{"formula": "orthorhombic V2IrB2", "sg": "Pnnm", "case": "dilute Co impurity", "xc": "r2SCAN", "remark": "it replaces Ir", "solution energy at the solubility limit [eV]": 0.08, "volume change ΔV [Å³ per solute atom]": -3.7, "magnetic moment of the solute atom [Bohr magnetons]": 1.5}
{"formula": "eta-AuSn4", "sg": "Ccce", "case": "dilute Ge impurity", "xc": "r2SCAN", "remark": "it replaces Sn", "solution energy at the solubility limit [eV]": 0.41, "volume change ΔV [Å³ per solute atom]": -6.9}
{"formula": "rhombohedral Ir3Se8", "sg": "R-3", "case": "dilute N_Se", "xc": "r2SCAN", "solution energy at the solubility limit [eV]": 2.74, "volume change ΔV [Å³ per solute atom]": -11.0}
{"formula": "rock-salt VN", "case": "dilute S impurity", "xc": "r2SCAN", "remark": "it replaces N", "solution energy at the solubility limit [eV]": 2.55, "volume change ΔV [Å³ per solute atom]": 11.1}
{"formula": "kotulskite (PdTe)", "case": "dilute Mn impurity", "xc": "r2SCAN", "remark": "it replaces Pd", "solution energy at the solubility limit [eV]": 0.39, "volume change ΔV [Å³ per solute atom]": 3.6, "magnetic moment of the solute atom [Bohr magnetons]": 4.1}
{"formula": "L21 Co2FeAl", "case": "dilute S impurity", "xc": "r2SCAN", "remark": "it replaces Al", "solution energy at the solubility limit [eV]": 1.49, "volume change ΔV [Å³ per solute atom]": 0.4}
{"formula": "Ag2HgSnSe4", "sg": "Pmn21", "case": "dilute C solute on Se's site", "xc": "r2SCAN+rVV10", "solution energy at the solubility limit [eV]": 4.11, "volume change ΔV [Å³ per solute atom]": -32.3}
{"formula": "theta-CuAl2", "case": "dilute Sn impurity", "xc": "r2SCAN", "remark": "it replaces Al", "solution energy at the solubility limit [eV]": 0.81, "volume change ΔV [Å³ per solute atom]": 8.8, "E_bind of the solute with its most strongly bound neighboring vacancy [eV]": 0.22}
{"formula": "cubic W7Mo", "sg": "Im-3m", "case": "dilute Cu impurity", "xc": "r2SCAN", "remark": "it replaces W", "solution energy at the solubility limit [eV]": 1.46, "volume change ΔV [Å³ per solute atom]": -3.1, "E_bind of the solute with its most strongly bound neighboring vacancy [eV]": 0.09}
{"formula": "tetragonal Y2BiO2", "sg": "I4/mmm", "case": "dilute In impurity", "xc": "r2SCAN", "remark": "it replaces Bi", "solution energy at the solubility limit [eV]": 0.45, "volume change ΔV [Å³ per solute atom]": -0.2}
{"formula": "delta-TaN", "case": "dilute Ba_Ta", "xc": "r2SCAN", "solution energy at the solubility limit [eV]": 1.64, "volume change ΔV [Å³ per solute atom]": 21.3}
{"formula": "α-MoSi2", "case": "dilute Se impurity", "xc": "r2SCAN", "remark": "it replaces Si", "solution energy at the solubility limit [eV]": 2.61, "volume change ΔV [Å³ per solute atom]": 4.4}
{"formula": "orthorhombic Hf3AlN", "sg": "Cmcm", "case": "dilute Sr impurity", "xc": "r2SCAN", "remark": "it replaces Hf", "solution energy at the solubility limit [eV]": 2.87, "volume change ΔV [Å³ per solute atom]": 12.2}
{"formula": "C54 TiSi2", "case": "dilute Ge impurity", "xc": "r2SCAN", "remark": "it replaces Si", "solution energy at the solubility limit [eV]": 0.32, "volume change ΔV [Å³ per solute atom]": 2.6}
{"formula": "orthorhombic MnCoP", "sg": "Pnma", "case": "dilute Hf impurity", "xc": "r2SCAN", "remark": "it replaces Mn", "solution energy at the solubility limit [eV]": 0.77, "volume change ΔV [Å³ per solute atom]": 9.2, "magnetic moment of the solute atom [Bohr magnetons]": -0.1}
{"formula": "tetragonal Sr2RhO4", "sg": "I41/acd", "case": "dilute Fe impurity", "xc": "r2SCAN", "remark": "it replaces Rh", "solution energy at the solubility limit [eV]": 0.24, "volume change ΔV [Å³ per solute atom]": -3.8, "magnetic moment of the solute atom [Bohr magnetons]": -3.5}
{"formula": "tetragonal Pt2Si", "case": "dilute Bi impurity", "xc": "r2SCAN", "remark": "it replaces Si", "solution energy at the solubility limit [eV]": 1.93, "volume change ΔV [Å³ per solute atom]": 16.7}
{"formula": "ε-Cu3Sn", "sg": "Pmmn", "case": "dilute In impurity", "xc": "r2SCAN", "remark": "it replaces Sn", "solution energy at the solubility limit [eV]": -0.05, "volume change ΔV [Å³ per solute atom]": -0.9}
{"formula": "Mo5Ge3", "sg": "I4/mcm", "case": "dilute B solute on Ge's site", "xc": "r2SCAN", "solution energy at the solubility limit [eV]": 0.80, "volume change ΔV [Å³ per solute atom]": -9.0}
{"formula": "cubic Ir3Ge7", "sg": "Im-3m", "case": "dilute P impurity", "xc": "r2SCAN", "remark": "it replaces Ge", "solution energy at the solubility limit [eV]": 1.13, "volume change ΔV [Å³ per solute atom]": -0.9}
{"formula": "WC-type NbN", "sg": "P-6m2", "case": "dilute W impurity", "xc": "r2SCAN", "remark": "it replaces Nb", "solution energy at the solubility limit [eV]": -0.09, "volume change ΔV [Å³ per solute atom]": -1.7}
{"formula": "B2 RhAl", "sg": "Pm-3m", "case": "dilute Si solute", "xc": "r2SCAN", "remark": "it replaces Al", "solution energy at the solubility limit [eV]": 0.48, "volume change ΔV [Å³ per solute atom]": -1.2}
{"formula": "trigonal MnFeGe", "sg": "P-3m1", "case": "dilute Se impurity", "xc": "r2SCAN", "remark": "it replaces Ge", "solution energy at the solubility limit [eV]": 2.08, "volume change ΔV [Å³ per solute atom]": 5.0}
{"formula": "tetragonal ZrSiSe", "sg": "P4/nmm", "case": "dilute Ga impurity", "xc": "r2SCAN", "remark": "it replaces Si", "solution energy at the solubility limit [eV]": 0.03, "volume change ΔV [Å³ per solute atom]": 2.2}